Compound & System & Theory & Remark & Transition-state level, with the zero of energy at the separated reactants [eV] & Reaction barrier from the adsorbed state [eV] & Reaction energy to the adsorbed products, relative to the separated reactants [eV] & ΔE$_{rxn}$ (separated reactants → separated products) [eV] \\
\hline
amorphous SiO$_2$ with 4.1×10¹⁴ OH/cm² & reaction [C2H5O]* + MoF6 → F* + [C2H5O]MoF5 at a full inhibitor layer of ethanol (bound by EtOH + OH* → C2H5O* + H2O; 3.4 per nm²), 1.45 nm² surface unit cell & optB88-vdW//r2SCAN+rVV10 & not checked against measurements; one patch of a glass that a learned potential made; the slab has a lower form & 0.38 & 0.88 & -1.15 & -0.37 \\